DFT-PBEsol predicts that the (001) surface plane of scheelite-type hafnium germanate (7.8 Å thick layer) has an E_vac − E_VBM of 7.6 eV.
WC predicts that the (100) surface plane of PVO4 [I-4] (7.9 Å thick layer) has a CBM depth below vacuum of 6.3 eV.